Simulation summary

crystal & symmetry & system & functional & bond length r(H–B) in the defect centre [Å] \\
\hline
BN & F-43m & interstitial H, charge -1, C3v symmetry & HSE06 at r2SCAN's lattice & 1.176 \\